DFT results

[SevenNet-l3i5 (machine-learned potential)] SrSiF (space group R-3m): G_VRH = 23.96 GPa, Young's modulus E in the Hill approximation = 63.23 GPa, Poisson's ratio (Voigt–Reuss–Hill average) = 0.320, speed of sound (longitudinal, polycrystalline) = 4.917 km/s, transverse sound velocity vt of the polycrystalline aggregate = 2.532 km/s, Debye temperature (elastic) = 311.2 K
[PET-OMAD-S (machine-learned potential)] PtPdTi10 (space group C2/m): G_VRH = 23.67 GPa, Young's modulus E in the Hill approximation = 66.55 GPa, Poisson's ratio (Voigt–Reuss–Hill average) = 0.406, speed of sound (longitudinal, polycrystalline) = 4.697 km/s, transverse sound velocity vt of the polycrystalline aggregate = 1.869 km/s, Debye temperature (elastic) = 250.5 K
[PET-OMat-S (machine-learned potential)] BiRuCa2O6 (space group C2/m): G_VRH = 41.62 GPa, Young's modulus E in the Hill approximation = 112.8 GPa, Poisson's ratio (Voigt–Reuss–Hill average) = 0.355, speed of sound (longitudinal, polycrystalline) = 5.621 km/s, transverse sound velocity vt of the polycrystalline aggregate = 2.667 km/s, Debye temperature (elastic) = 372.4 K
[SevenNet-l3i5 (machine-learned potential)] GaCuSi2O6 (space group R3): G_VRH = 64.06 GPa, Young's modulus E in the Hill approximation = 170.2 GPa, C11 = 362.6 GPa, C12 = 146.2 GPa, C13 = 67.72 GPa, C33 = 248.3 GPa